We ran DFT-r2SCAN on monoclinic ordered TaPtS₃Te₀.₅Se₀.₅ (space group Cm, no. 8) and found that its mean density of states in a window of roughly ±0.4 eV centred on E_F is 0.389 states/eV per atom.
When tetragonal IrCoNi₂Al₄ (space group I4mm, no. 107) is calculated with DFT-r2SCAN, the ΔE_f is -0.70 eV atom⁻¹.
When Rh5Fe (space group P4/mmm) is calculated with rMS-RPBEl (remark: not the ground state), the mean density of states in a window of roughly ±0.2 eV centred on E_F is 1.188 states/eV per atom, the near-E_F spin polarization is 2.36 % and the largest local magnetic moment (spin contribution) is 2.798 Bohr magnetons.
We ran DFT-PBEsol on trigonal PbMnWO₆ (space group P312, no. 149) and found that its atomic volume is 13.2 Å³/atom.